Calculated properties

amorphous 2:3:1 indium-gallium-zinc oxide, O atom (neighbours Ga at 1.83 Å (which has 4 O), Ga at 1.84 Å (4 O), Zn at 2.35 Å (5 O), In at 2.37 Å (6 O)), defect-free, quenched sample 1, 1 eV broadening, energy scale calibrated to ZnO's measured peak
functional: LAK with a full core hole on r2SCAN geometries
remark: not checked against measurements; a learned potential made the glass
peak cross-section of the O K-edge absorption (1st of 3 peaks): 1.08 Mb
peak cross-section of the O K-edge absorption (2nd of 3 peaks): 1.00 Mb
peak cross-section of the O K-edge absorption (3rd of 3 peaks): 0.62 Mb

reaction Mo((CH3)3CN)2Cl* + Al(CH3)3Cl* → Mo((CH3)3CN)2(CH3)Cl* + Al(CH3)2Cl* on Mo(110)
functional: harmonic transition-state theory on rev-vdW-DF2
remark: this method missed its lab check on barriers; a pose with a barely broken bond is lower; the path may rise further; a lower minimum lies just before the saddle; only an estimate, as no saddle converged; further bonds break past the saddle
log10 of the forward rate constant in s⁻¹ (200 °C, per site at unit coverages): 6.0
log10 of the forward rate constant in s⁻¹ (300 °C, per site at unit coverages): 6.8
log10 of the forward rate constant in s⁻¹ (400 °C, per site at unit coverages): 7.3

As dangling bond (backed by one Al, one Ga and one In) with added O near the interface of Al₂O₃ on As-terminated In₀.₅Ga₀.₅As(001), 0.8 Å into the In0.5Ga0.5As from interface 2, the lower As-terminated (001) face of In0.5Ga0.5As against Al2O3
functional: DFT (r2SCAN)
remark: one site in one model; a lower structure may be missing; the passivant also bonds to other atoms; the same calculation in HSE06 missed its lab check
transition level above valence band of In0.5Ga0.5As (+1/-1): 0.17 eV

Si(110) with a monolayer of H (one on each outermost Si atom), etch step (*Si)SiH3 + *Si-H → *Si-*Si + SiH4(g) (SiH4 leaving, with a neighbour's H; once the site has reacted with 2 H2), 1.25 nm² cell
functional: rev-vdW-DF2//r2SCAN+rVV10
remark: not checked against measurements; may include the relief of strain in an etched pit
reaction energy (to the adsorbed products, before desorption): -0.21 eV

p(2×2)-O/Ir(111) (0.25 ML, fcc hollow), adsorbed atomic Br, coverage 0.98 per nm²
functional: r2SCAN on r2SCAN+rVV10 geometries
work function with the adsorbate: 5.93 eV

SiHCl₃ adsorbed on Cl-precovered (8.9 nm⁻²) Si-terminated Mo₃Si(110), 1.35 nm² cell
functional: rev-vdW-DF2
remark: this method missed its lab check on clean surfaces; it binds differently on the clean surface
change in adsorption energy from the clean surface (positive if weaker): 0.19 eV

W₅Si₃ (space group No. 140), W5Si3-type structure, in tension along [100], other stresses relaxed
functional: DFT (r2SCAN)
true tensile stress (at 1% tensile strain): 3.82 GPa
true tensile stress (at 2.5% tensile strain): 8.89 GPa
true tensile stress (at 5% tensile strain): 15.5 GPa
true tensile stress (at 7.5% tensile strain): 20.0 GPa
true tensile stress (at 10% tensile strain): 22.4 GPa
true tensile stress (at 12.5% tensile strain): 23.5 GPa

polar orthorhombic (Pca21) ZrO2 with Y on 6.25% of the cation sites and H on 3.12% of the anion sites, stress-free, one quasi-random Zr30Y2O62H2 cell, uniform polarization reversal through the tetragonal structure
functional: DFT-PBEsol
remark: the same calculation in r2SCAN+rVV10 missed its lab check; real films switch at far lower fields
intrinsic coercive field from the path's steepest slope (forward): 8.5 MV/cm
intrinsic coercive field from the path's steepest slope (backward): 7.5 MV/cm

CH₃OH* + Cl* → CH₃O* + HCl* over Rh(211) at an Cl precoverage of 5.6 per nm², 1.07 nm² cell
functional: r2SCAN+rVV10//rev-vdW-DF2
remark: the same calculation in rev-vdW-DF2 missed its lab check on clean surfaces' barriers; the slab's lower magnetic state isn't used; the clean surface's value is doubtful
energy of the transition state less that on the clean surface, both relative to the gas: 0.76 eV

InGaZnO₄ (space group No. 10), Hf(In)-Fᵢ associate, with its cations ordered, on the In site with 6 O neighbours at a mean 2.19 Å, net spin 1 μB at charge +1 and 0 μB at charge 0, in a metastable form at charge +1
functional: hybrid DFT (HSE06)
mass-weighted displacement ΔQ between the charge states (+1/0): 6.49 amu^½ Å
largest displacement of an atom between the charge states (+1/0): 0.53 Å

a-In-Ga-O (cation ratio In:Ga = 2:1), O atom (bonded to 3 In and 1 Ga; 3.99 Å from the defect) (the lower in coupling of 2 such) at interstitial H (charge -1; as H on metal; nearest metals Ga at 1.6 Å, In at 2.5 Å, In at 2.8 Å, In at 3.0 Å and Ga at 3.2 Å)
functional: LAK on r2SCAN geometries
remark: such values missed their lab check; a learned potential made the glass; usually not the lowest form at this charge
quadrupole coupling C_Q of ¹⁷O: -2.79 MHz

gaseous W(CO)2(NO), name: dicarbonyl(nitrosyl)tungsten
functional: binary-encounter-Bethe (BEB) theory on G0W0 levels//ωB97X-D3(BJ)
remark: not checked against measurements
total electron-impact ionization cross section at 8 eV: 0.121 Å²
total electron-impact ionization cross section at 10 eV: 1.02 Å²
total electron-impact ionization cross section at 12 eV: 2.11 Å²
total electron-impact ionization cross section at 15 eV: 3.49 Å²
total electron-impact ionization cross section at 20 eV: 6.64 Å²
total electron-impact ionization cross section at 30 eV: 11.2 Å²

non-crystalline Al₃O₃N, reaction Al-N + H2 → Al-H + H-N of one molecule with one Al-N bond, at one 1.92 Å bond picked for a low transition state, with the attacked Al bonded to 1 O and 3 N, and the leaving N to 4 Al at angles of 101°, 106° and 133° to the bond, in the product
functional: r2SCAN+rVV10
remark: a learned potential made the glass; other bonds change too
Bader charge of the attacked Al: 2.42 e
Bader charge of the leaving N: -1.97 e
Bader charge of the molecule's attacking H: -0.78 e
Bader charge of the transferred H: 0.35 e

AlH2(iPr-amd) adsorbed on Al/Cu-terminated θ-CuAl2(101), iPr-amd: N,N'-diisopropylacetamidinate
functional: detailed balance with unit sticking on r2SCAN+rVV10//rev-vdW-DF2
remark: the same calculation in rev-vdW-DF2 missed its lab check on binding energies
log10 of the desorption rate constant in s⁻¹ (200 °C): 0.3
log10 of the desorption rate constant in s⁻¹ (300 °C): 3.6
log10 of the desorption rate constant in s⁻¹ (400 °C): 5.9

monoclinic (P21/c) HfO2 with Ho on 18.8% of the cation sites and compensating vacancies on 4.69% of the O sites, stress-free, one quasi-random Hf26Ho6O61 cell
functional: HSE06 on r2SCAN+rVV10 geometries
remark: not checked against measurements; the polar phase is strongly distorted
energy relative to the polar Pca21 phase: -26.5 meV per formula unit

rutile (TiO₂), point defect Ni(Ti), charge +2, spin 1, about Cs symmetry, nucleus: O with 1 Ni at 1.87 Å and 2 Ti at 1.93 to 2.10 Å, 2.6 Å from the atom with the most spin
functional: DD-PBE0 on HSE06 geometries
remark: a lower, rearranged state exists; the ground state is unsure
isotropic ¹⁷O hyperfine coupling a: -4.82 MHz
axial ¹⁷O hyperfine coupling b (A∥ = a + 2b): 3.08 MHz
quadrupole coupling eQVzz/h of ¹⁷O: -7.62 MHz
net spin on the atom (in its Voronoi cell): 0.058 electrons

hydroxylated m-HfO₂(1̄11) surface with terminal OH, bridging OH and H₂O coverages of 2.3, 2.3 and 2.3 nm⁻², C atom (bonded to 3 H and C) of intact adsorbed acetic acid, coverage 0.76 per nm²
functional: r2SCAN ΔSCF on r2SCAN+rVV10 geometries
remark: its lab check passed, but had no case like this; at best metastable, as a reacted form is lower
core-level C 1s binding energy (from the vacuum level of the adsorbate-free surface, calibrated to one measured line): 290.88 eV

a-Ga-Zn-O (cation ratio Ga:Zn = 2:1), H atom (of a hydroxyl; nearest O at 0.996 and 1.71 Å; its O has Ga at 1.85 Å (which has 4 O), Ga at 1.90 Å (4 O)) at interstitial H (charge -1; as a hydroxyl; nearest metals Ga at 2.4 Å, Ga at 2.4 Å, Ga at 2.6 Å, Ga at 2.9 Å and Ga at 3.0 Å)
functional: LAK on r2SCAN geometries
remark: such values missed their lab check, which had only other elements; a learned potential made the glass; metals trap two of the electrons; includes a lasting rearrangement of the glass
quadrupole coupling C_Q of ²H: 0.198 MHz
field-gradient asymmetry η: 0.12

rutile SnO₂, N(O)-Zn(Sn) associate, charge -2, spin 1/2, about C2v symmetry, nucleus: Zn with 1 N at 2.06 Å and 5 O at 2.06 to 2.14 Å, part of the defect, 2.06 Å from the atom with the most spin
functional: hybrid DFT (HSE06)
remark: the sign means little, as η is near 1
quadrupole coupling eQVzz/h of ⁶⁷Zn: 15.3 MHz
field-gradient asymmetry η: 1

reaction Co(acac)* + H* → Co* + Hacac* on Co/Si-terminated CoSi2(110), Hacac: acetylacetone (enol), acac: acetylacetonate
functional: harmonic transition-state theory on r2SCAN+rVV10//rev-vdW-DF2
remark: the same calculation in rev-vdW-DF2 missed its lab check on barriers; the saddle is only one stage's, and another may be higher; DFT didn't follow the whole path
log10 of the forward rate constant in s⁻¹ (200 °C, per site at unit coverages): -3.2
log10 of the forward rate constant in s⁻¹ (300 °C, per site at unit coverages): -0.4
log10 of the forward rate constant in s⁻¹ (400 °C, per site at unit coverages): 1.7
log10 of the backward rate constant in s⁻¹ (300 °C, per site at unit coverages): -0.8

corundum (Al₂O₃), point defect Ruᵢ, charge +1, spin 1/2, about Ci symmetry, nucleus: O with 4 Al at 1.89 to 2.13 Å and 1 Ru at 2.08 Å, 2.08 Å from the atom with the most spin, mean of 4 alike
functional: r2SCAN on HSE06 geometries
remark: in a test radical the isotropic part was over 25% off the all-electron value
isotropic ¹⁷O hyperfine coupling a: -5.60 MHz
axial ¹⁷O hyperfine coupling b (A∥ = a + 2b): -1.45 MHz

Ru2Al3 (space group I4/mmm), Cu migration by the vacancy mechanism, on Ru's site, paired with a vacancy of Ru
functional: RPBE on r2SCAN geometries
remark: not checked against measurements; an upper bound; activation energies built on it missed their lab check
migration barrier (within the (001) plane): 3.06 eV
upper bound on the migration barrier (in all three dimensions): 5.87 eV
top of the highest hop in which the guest moves (above the lowest guest-vacancy pair): 2.05 eV

SiC (space group No. 186), In substituting for Si at the C-core vacancy-type Frank partial dislocation, 4H polytype, Burgers vector 1/4[0001], line along ⟨11-20⟩, fault plane (0001), lowest core structure found, one defect per 12.3 Å of line
functional: HSE06 on r2SCAN geometries
remark: the same calculation in r2SCAN missed its lab check in Si
binding energy to the dislocation (positive if they attract, Fermi level 0.74 eV above the valence band): 2.91 eV
binding energy to the dislocation (positive if they attract, Fermi level 2.27 eV above the valence band): 1.76 eV

subsurface interstitial N under the Sc-terminated ScSi(010) surface, axes c < a < b, the most weakly bound atom of an adsorbed layer of 10.3 N atoms/nm² (6 per cell), with the others left on the surface, most stable site 2.15 to 4.3 Å deep
functional: rev-vdW-DF2
remark: this method missed its lab check on pure metals; a host atom moved far off its site
energy relative to N on the surface: 0.48 eV

bare monoclinic ZrO2(-111), surface Zr atom (bonded to 6 O, and to Cl of the adsorbate; 1.3 Å below the adsorbate-free surface's top heavy atom; one of 3 alike) beside reacted SOCl2 (split into ClOS (on O and Zr) and Cl (on Zr)), coverage 0.75 per nm²
functional: PBEsol ΔSCF on r2SCAN+rVV10 geometries
remark: its lab check passed, but had no case like this; other products may be lower; less sure for a transition metal in a compound
core-level Zr 3d5/2 binding-energy shift (relative to the substrate's own line): 0.06 eV

interstitial O in amorphous Ga-Zn oxide (Ga:Zn = 1:2), at a site where it rests at charge 0 as a peroxide ion, with O bonded to Zn at 1.96 Å, Ga at 1.98 Å, and O bonded to Ga at 1.89 Å, Zn at 2.08 Å, Fermi level at the conduction band minimum, against ½O2
functional: DD-PBE0
remark: a learned potential made the glass; not checked against measurements, and a related check on crystals missed; one site in one model
formation energy (charge 0): 1.16 eV
formation energy (charge -2): -3.21 eV

reaction ZrCp2Cl2* → ZrCpCl2* + (Cp)* on Al-terminated D023-ZrAl3(110)
functional: optB88-vdW//rev-vdW-DF2
remark: the same calculation in rev-vdW-DF2 missed its lab check; DFT didn't follow the whole path
activation barrier from the adsorbed reactant: 1.17 eV
energy of the transition state relative to the gas-phase reactant: 0.07 eV

zinc-blende CdTe (space group F-43m), Cl on Te's site next to In on Cd's site, charge 0, atom: Cd with 1 Cl at 2.75 Å and 3 Te at 2.80 to 2.82 Å, 2.8 Å from the defect
functional: HSE06 ΔSCF on r2SCAN geometries
remark: such values missed their lab check, which had only other elements
core-level Cd 3d binding-energy shift (relative to the perfect crystal): 0.31 eV

pristine Ge(001)(2×1), band of the Ge-P stretch of PH2 bonded to Ge (one mode per cell) at the reacting site after the step PH3(g) → PH2* + H* (at the two atoms of one dimer (bare Ge and bare Ge)), 2.6 nm² cell
functional: DFT-PBEsol
remark: not checked against measurements; the product may have lower forms; rough, from few k-points
infrared intensity (per cell, summed over both in-plane directions): 2.8 km/mol

antimony cluster (n = 4) on a bare TiC(100) substrate, lowest form found, unreacted with the surface
functional: r2SCAN+rVV10
remark: this method missed its lab check
binding energy per atom against isolated adatoms (positive if bound): 0.58 eV
energy to detach one atom as an isolated adatom: 0.74 eV
binding energy per atom against free atoms (positive if bound): 3.29 eV
energy to split into adsorbed clusters of 2 and 2 atoms: 0.12 eV

a-Ga-Zn-O (cation ratio Ga:Zn = 5:1), Ga atom (bonded to 5 O at 1.87 to 2.07 Å), defect-free, quenched sample 4
functional: HSE06 on r2SCAN geometries
remark: such values missed their lab check; a learned potential made the glass
quadrupole coupling C_Q of ⁷¹Ga: -21.4 MHz

a bilayer of PtSSe (S-Pt-Se from the bottom) in AbC AcB stacking, sites lettered from the bottom, anions in capitals
functional: rev-vdW-DF2 with spin-orbit coupling
remark: not checked against measurements
theoretical band gap: 0.58 eV